formula & symmetry & theory & energy of formation [eV/atom] & measured \\
\hline
ilmenite-type zinc tin trioxide & R$\bar{3}$ & DFT-PBE & -1.38 & - \\
high-temperature clinoenstatite (magnesium metasilicate) & - & DFT-PBE & -2.78 & MgSiO3 (enstatite, Pbca): formation enthalpy = -1549 kJ/mol, or -3.2109 eV/atom (298 K) \\